DFT results

HfIrCu intermetallic (Cmcm), -1.6% biaxial strain in the (010) plane | hybrid DFT (HSE06) | density of electronic states g(E) within roughly 0.2 eV on either side of the Fermi level 0.447 states/eV per atom | E(ε) − E(0) 7.332 meV per atom | average in-plane stress (σ_xx + σ_yy)/2 (tensile > 0) -4.627 GPa